Computed values

Compound & Space group & Theory & E_f [eV per atom] \\
\hline
MnFe2I8 & No. 12 & r2SCAN+U+rVV10 & -0.39 \\